Calculated properties

cobalt monosilicide (CoSi) [P213], phosphorus trapped by the silicon vacancy, P next to 7 Co and 6 Si; r²SCAN; partial charge on phosphorus from Bader analysis -0.34 e; Bader atomic volume of phosphorus 12.1 Å3
zinc-blende InP [F-43m], Os on In's site, charge +1; r²SCAN; mean Bader charge per atom for 4 P atoms lying 2.3 Å from the defect center -0.55 e; mean Bader charge per atom for 11 In atoms lying 4.1 Å from the defect center 0.81 e